Calculated properties

With transition-state theory on rev-vdW-DF2//r2SCAN+rVV10, we obtain for MoCl5 adsorbed on a full inhibitor layer of 1-hexene (bound by BuCHCH2 → C6H11* + ½ H2; 3.4 per nm²), less one molecule per cell, on bare W(110) (1.48 nm² cell) (remark: not checked against measurements; with estimated vibrations) an Arrhenius activation energy of molecular desorption at 400 °C of 2.31 eV, a log10(k_des/s⁻¹) for molecular desorption at 250 °C of -3.6, a log10(k_des/s⁻¹) for molecular desorption at 400 °C of 1.4 and a log10(k_des/s⁻¹) for molecular desorption at 550 °C of 4.5.
With transition-state theory on optB88-vdW//r2SCAN+rVV10, we obtain for HfCl4 adsorbed on a full inhibitor layer of butanal (bound by butanal → C4H8O*; 0.9 per nm²) on amorphous Si₃N₄ surface with 4.3 NH₂ nm⁻² and 4.3 NH nm⁻² (in-plane cell area 1.16 nm²) (remark: not checked against measurements; one patch of a glass that a learned potential made; the slab has a lower form; with estimated vibrations) an Arrhenius activation energy of molecular desorption at 250 °C of 1.86 eV, a log10(k_des/s⁻¹) for molecular desorption at 150 °C of -3.4, a log10(k_des/s⁻¹) for molecular desorption at 250 °C of 0.9 and a log10(k_des/s⁻¹) for molecular desorption at 350 °C of 3.7.
Calculations on HfCl4 adsorbed on a full inhibitor layer of iodoethane (bound by EtI → C2H4* + I* + ½ H2; 2.5 per nm²), less one molecule per cell, on bare Ru(0001) surface (in-plane cell area 1.57 nm²) with transition-state theory on rev-vdW-DF2//r2SCAN+rVV10 (remark: not checked against measurements; with estimated vibrations) yield an Arrhenius activation energy of molecular desorption at 250 °C of 2.23 eV, a log10(k_des/s⁻¹) for molecular desorption at 150 °C of -9.0, a log10(k_des/s⁻¹) for molecular desorption at 250 °C of -3.9 and a log10(k_des/s⁻¹) for molecular desorption at 350 °C of -0.5.
With transition-state theory on HSE06-D3(BJ)//r2SCAN+rVV10, we obtain for TiCl4 adsorbed on a full inhibitor layer of acetic acid (bound by AcOH + OH* → C2H3O2* + H2O; 3.4 per nm²) on amorphous SiO2 with 4.1 OH per nm² (1.45 nm² cell) (remark: not checked against measurements; one patch of a glass that a learned potential made; the slab has a lower form; with estimated vibrations) an Arrhenius activation energy of molecular desorption at 250 °C of 0.86 eV, a log10(k_des/s⁻¹) for molecular desorption at 150 °C of 7.4, a log10(k_des/s⁻¹) for molecular desorption at 250 °C of 9.4 and a log10(k_des/s⁻¹) for molecular desorption at 350 °C of 10.7.